Calculated properties

an adlayer of Me-amd on Al/Cu-terminated θ-CuAl2(101), 1.88 nm² cell, Me-amd: N,N'-dimethylacetamidinate by optB88-vdW//rev-vdW-DF2 (remark: not checked against measurements; the surface itself rearranges) → mean formation energy per adsorbate (1.6 per nm², against CH4(g), NH3(g) and H2(g)) 2.68 eV, mean formation energy per adsorbate (3.7 per nm², against CH4(g), NH3(g) and H2(g)) 3.11 eV, mean formation energy per adsorbate (4.3 per nm², against CH4(g), NH3(g) and H2(g)) 3.34 eV
adlayer of dmap on Ni/Si-terminated NiSi(010) (axes b < a < c), 1.73 nm² cell, dmap: 1-dimethylamino-2-propoxide by optB88-vdW//rev-vdW-DF2 (remark: not checked against measurements) → mean formation energy per adsorbate (4.0 per nm², against CH4(g), H2O(g), NH3(g) and H2(g)) 3.14 eV